{"compound": "monoclinic ZrO2", "space_group": "P21/c", "system": "Ti on Zr's site, charge -2, spin 1, about C1 symmetry, nucleus: Zr with 7 O at 1.98 to 2.32 Å, 3.93 Å from the atom with the most spin", "method": "HSE06", "remark": "hardly checked against measurements for such a metal; the isotropic part is numerically unsure by about 3 MHz; the isotropic part lacks core polarization", "⁹¹Zr hyperfine interaction tensor eigenvalue closest to zero [MHz]": 0.82, "zirconium-91 principal hyperfine coupling (intermediate in magnitude) [MHz]": 1.09, "largest-magnitude principal value of the ⁹¹Zr hyperfine tensor [MHz]": 2.06}
{"compound": "bond scission of adsorbed AlHCl2 that gives AlHCl* and Cl* on nickel (111)", "method": "harmonic transition-state theory on optB88-vdW//rev-vdW-DF2", "remark": "the same calculation in rev-vdW-DF2 missed its lab check on barriers; DFT didn't follow the whole path", "log10 of the forward rate coefficient in s⁻¹ at 200 °C": 12.0, "log10 of the forward rate coefficient in s⁻¹ at 300 °C": 12.1, "log10 of the forward rate coefficient in s⁻¹ at 400 °C": 12.1, "log10 kb (s⁻¹ per site, unit coverages) at 300 °C": 10.9, "log10 of the reactive sticking coefficient at 300 °C": 0.0}
{"compound": "H/Ru(0001) (1 ML, fcc hollow)", "system": "surface Ru atom (bonded to 2 H and 9 Ru, and to C of the adsorbate; 0.1 Å above the adsorbate-free surface's top heavy atom) beside reacted 3-hexyne (turned into C6H11 (with H from the slab, on H and Ru)), coverage 0.99 per nm²", "method": "r2SCAN ΔSCF on r2SCAN+rVV10 geometries", "remark": "its lab check passed, but had no case like this; other products may be lower", "ruthenium 3d5/2 electron binding energy below the Fermi level after calibration against a single experimental peak [eV]": 279.84, "XPS chemical shift of Ru 3d5/2 from the substrate component [eV]": -0.16, "Ru 3d5/2 BE shift from the substrate line (initial-state part only) [eV]": -0.18, "relaxation contribution to the Ru 3d5/2 chemical shift with respect to the substrate peak [eV]": 0.02}
{"compound": "InGaZnO4 (IGZO)", "space_group": "P2/m", "system": "W_In-V_Ga, Ga and Zn ordered in rows, charge +2, spin 1, on the In site with 6 O at a mean 2.19 Å, about C1 symmetry", "method": "r2SCAN on HSE06 geometries", "spin population summed over all Ga atoms [electrons]": -0.02, "spin population summed over all In atoms [electrons]": 0.00, "spin population summed over all O atoms [electrons]": 1.93, "spin population summed over all W atoms [electrons]": 0.00, "spin population summed over all Zn atoms [electrons]": 0.10}
{"compound": "one He atom on free-standing pristine monolayer h-BN", "system": "at the transition state for passing through", "method": "HSE06-D3(BJ) on r2SCAN+rVV10 geometries", "calculated band gap at Γ for a periodic sheet of 72 atoms [eV]": 5.63}
{"compound": "W(CO)6 on the Si(100)-(2×1):Cl surface, one Cl on every dimer atom", "system": "coverage 0.85 per nm², intact", "method": "r2SCAN+rVV10", "closest nonbonded contact between adsorbate C and surface Cl [Å]": 3.17, "maximum change in W–C bond length upon adsorption [Å]": -0.013}
{"compound": "the gas-phase dissociation RuH(PF3)3 → RuH(PF3)2 + PF3", "method": "PBE0-D3(BJ)//ωB97X-D3(BJ)", "remark": "not checked against measurements", "bond dissociation energy at 0 K [eV]": 1.75}
{"compound": "O-vacancy defect in an a-In-Ga-O film composition of In:Ga = 1:2 (atomic)", "system": "180-atom sample no. 5", "method": "HSE06 (relaxed in HSE06)", "remark": "a learned potential made the glass; not checked against measurements; the RPA puts such levels lower in energy", "CTL (+2/0) depth from the CBM, most stable site at each charge [eV]": -0.14}
{"compound": "gas-phase reaction Hf(OMe)4(CO) → Hf(OMe)4 + CO", "method": "r2SCAN-D4//PBE0-D3(BJ)", "remark": "not checked against measurements", "bond dissociation enthalpy (BDE) at 298 K [kJ mol⁻¹]": 9.1}
{"compound": "amorphous ternary oxide containing gallium and zinc in a mole ratio of 1 to 2", "system": "H atom (of a hydroxyl; nearest O at 1.010 and 1.58 Å; its O has Ga at 1.85 Å (which has 4 O), Zn at 1.97 Å (4 O)) at interstitial H (charge -1; as a hydroxyl; nearest metals Zn at 2.4 Å, Ga at 2.4 Å, Zn at 2.4 Å, Zn at 2.7 Å and Zn at 2.7 Å)", "method": "LAK on r2SCAN geometries", "remark": "such values missed their lab check, which had only other elements; a learned potential made the glass; metals trap two of the electrons, and in HSE06 such forms are almost never as stable as charge +1", "²H quadrupole coupling constant C_Q [MHz]": 0.161, "electric field gradient asymmetry parameter": 0.10}
{"compound": "amorphous In-Ga-Zn oxide (In:Ga:Zn = 10:1:1)", "system": "O atom (of those within 4 Å) whose 1s level changes most at interstitial H (charge -1)", "method": "HSE06 ΔSCF on r2SCAN geometries", "remark": "not checked against measurements; a learned potential made the glass; some sites include a lasting rearrangement of the glass; most sites probably have a lower form", "site-to-site variation (1σ) in the O 1s core-level shift across 15 sites [eV]": 0.50}
{"compound": "amorphous Si3N4 surface with 4.3 NH2 nm⁻² and 4.3 NH nm⁻²", "system": "MoCl5 adsorbed on a full inhibitor layer of butanoic acid (bound by nPrCOOH + NH2* → C4H7O2* + NH3; 4.3 per nm²), 1.16 nm² cell", "method": "r2SCAN+rVV10", "remark": "not checked against measurements; its electronic state is in doubt; one patch of a glass that a learned potential made; the slab has a lower form", "energy change on adsorption of the intact molecule (negative if bound) [eV]": -0.66}
{"compound": "SiGe (F-43m) with P on 6.25% of the Ge sites (1.5×10²¹ cm⁻³)", "system": "ordered alloy, periodic array of neutral dopants, at the undoped r2SCAN lattice, no spin-orbit coupling", "method": "HSE06 on r2SCAN geometries", "remark": "this method missed its lab check", "calculated Eg(charged) − Eg(neutral) for the undoped host with as many extra electrons in jellium [eV]": -0.057}
{"compound": "an isolated pair of neutral K and Sn atoms", "system": "lowest electronic state found, relative to the separate atoms", "method": "scalar-relativistic ωB97M-V", "remark": "not checked against measurements", "interatomic potential at 2 Å [eV]": 4.367, "interatomic potential at 2.2 Å [eV]": 2.097, "interatomic potential at 2.4 Å [eV]": 0.478, "interatomic potential at 2.6 Å [eV]": -0.491, "interatomic potential at 2.8 Å [eV]": -1.013}
{"compound": "an isolated pair of neutral Mg and Pd atoms", "system": "lowest electronic state found, spin-unrestricted", "method": "scalar-relativistic r2SCAN", "remark": "spin-contaminated, so the true ground state's may differ", "number of spin-up minus spin-down electrons with the atoms 1.1 Å apart": 0.00, "number of spin-up minus spin-down electrons with the atoms 1.2 Å apart": 0.00}
{"compound": "HfZrO4", "space_group": "Pc", "system": "La on Zr's site, polar orthorhombic phase, Hf and Zr in alternate (001) planes, charge 0, spin 1/2, about C1 symmetry, nucleus: O with 1 O at 2.08 Å, 2 Hf at 2.19 to 2.34 Å and 2 Zr at 2.21 to 2.27 Å, 2.08 Å from the atom with the most spin", "method": "HSE06", "remark": "a lower, rearranged state exists", "PAW-sphere p spin population of the atom [electrons]": 0.343}
{"compound": "clean Cu(111) surface", "system": "reaction HfCl4 → HfCl3* + Cl* at a full inhibitor layer of ethanol (bound by EtOH → C2H5O* + ½ H2; 4.7 per nm²), less one molecule per cell,, 1.48 nm² cell", "method": "rev-vdW-DF2//r2SCAN+rVV10", "remark": "not checked against measurements; the inhibitors move aside, over an unknown barrier", "transition-state energy referenced to the reactants at infinite separation [eV]": -1.71, "ΔETS, inhibited minus uninhibited surface, each at its best site [eV]": -1.07, "reaction energy to the adsorbed products, relative to the separated reactants [eV]": -1.78}
{"compound": "gaseous ZrF3", "system": "name: zirconium trifluoride", "method": "PBE0-D3(BJ)//ωB97X-D3(BJ)", "VIE [eV]": 8.24}
{"compound": "splitting of surface-bound MoO2Cl2 into adsorbed MoO2Cl and one chlorine adatom on the silicon-terminated (112) face of tetragonal MoSi2 precovered with 7.3 oxygen atoms per square nanometer", "system": "1.24 nm² cell", "method": "harmonic transition-state theory on r2SCAN+rVV10//rev-vdW-DF2", "remark": "the same calculation in rev-vdW-DF2 missed its lab check on clean surfaces' barriers; the surface itself rearranges; an adsorbed state may be short-lived; it may split as it lands; the layer has a lower arrangement that the search missed; may include a further rebuilding of the surface; may be too fast, as any rise to the separated fragments isn't counted", "log10 of the forward rate coefficient in s⁻¹ at 200 °C": 10.3, "log10 of the forward rate coefficient in s⁻¹ at 300 °C": 10.7, "log10 of the forward rate coefficient in s⁻¹ at 400 °C": 11.0}
{"compound": "zinc-blende BP", "space_group": "F-43m", "system": "Y on B's site", "method": "DD-RSH-CAM", "E(1+/0) - E_VBM [eV]": 0.85, "donor ionization energy (1+/0) [eV]": 1.10}
{"compound": "isolated neutral Al–Se atom pair", "system": "lowest electronic state found, classical scattering by the repulsive part of the potential, by centre-of-mass energy", "method": "scalar-relativistic Hartree-Fock", "remark": "not checked against measurements; the basis may hold a barely bound electron too tightly", "diffusion cross section at 1000 eV [Å²]": 0.955, "diffusion cross section at 3000 eV [Å²]": 0.437}
{"compound": "gas-phase dissociative electron attachment e⁻ + InH2(OSiMe3) → InH2⁻ + OSiMe3", "method": "r2SCAN-D4//ωB97X-D3(BJ)", "remark": "not checked against measurements", "thermodynamic threshold (T = 0 K) [eV]": 2.60}
{"compound": "the reaction AlH(CH3)2* → AlH(CH3)* + CH3* on Al-terminated θ-CuAl2(001) precovered with 2.2 acac per nm²", "system": "1.83 nm² cell, acac: acetylacetonate", "method": "harmonic transition-state theory on rev-vdW-DF2", "remark": "this method missed its lab check on clean surfaces' barriers; the surface itself rearranges; the layer rearranges into a higher form than its reference, and a lower one may exist; the layer has a lower arrangement that the search missed; counts from the reactant's rearranged layer", "log10 kb (s⁻¹ per site, unit coverages) at 300 °C": 9.2}
{"compound": "V_O in amorphous In-Ga-Zn-O (In:Ga:Zn = 1:3:6 at. ratio)", "system": "154-atom sample no. 8", "method": "r2SCAN + transition-state theory", "remark": "a learned potential made the glass; not checked against measurements", "lg(D / cm² s⁻¹) at 100 °C for q = +2": -16.4, "lg(D / cm² s⁻¹) at 200 °C for q = +2": -13.4, "lg(D / cm² s⁻¹) at 300 °C for q = +2": -11.4, "lg(D / cm² s⁻¹) at 400 °C for q = +2": -9.9}